First-principles data

compound  symmetry  case  theory  result
trigonal CoAu₂Cu₃Sn₆  P3m1  -  DFT-HSE06  density of states N(E) averaged over approximately EF ± 0.4 eV 0.314 states/eV per atom
monoclinic Co₃Ir₂Si₅  C2/m  -  DFT-HSE06  calculated energy band gap 0.00 eV
trigonal Ac₂SiI₂  P3̄m1  -2% (0001) biaxial strain  rev-vdW-DF2  E_strained − E_unstrained 6.222 meV per atom; half-trace of the in-plane stress tensor (compression negative) -1.240 GPa
monoclinic C₁₂H₂₀CoN₂O₁₂  C2/m  external pressure of 2 GPa  r²SCAN+rVV10  maximum atom-resolved spin moment 2.667 μ_B